Calculated properties

compound	symmetry	method	remark	energy of mixing from FrAgS and FrAuS in the Cmcm structure [meV/atom]
Fr2AgAuS2	C2/m, No. 12	HISS+SOC	doubtful: it includes the strain energy of another functional's geometry	-1.797